compound; symmetry; theory; mean electron effective mass [m_e]
Na₂HgS₂; I4/mmm; mBJ; 0.55